Simulation summary

r2SCAN meta-GGA gives orthorhombic HfFeP in Pnma, no. 62 a volume of 14 Å³ per atom. HSEsol predicts that orthorhombic Na₇Li₄Cu₃SnTe₉ in C222₁, no. 20 has a volume of 25 Å³ per atom. r2SCAN meta-GGA predicts that triclinic Ba₂MnAlN₃ in P1̄, no. 2 has a volume of 17 Å³ per atom. r2SCAN meta-GGA predicts that Rh4O3 in R32 (no spin) has a volume of 12 Å³ per atom. HSE06 hybrid DFT gives monoclinic CsTaS₄ in P2₁, no. 4 a volume of 34 Å³ per atom. r2SCAN+rVV10 predicts that monoclinic SrInRuO₅ in C2/c, no. 15 has a volume of 14 Å³ per atom. r2SCAN meta-GGA gives triclinic Mg₃RuO₅ in P1̄, no. 2 a volume of 10 Å³ per atom. r2SCAN+rVV10 predicts that tetragonal CuMgCdInSe₄ in I4̄, no. 82 has a volume of 26 Å³ per atom.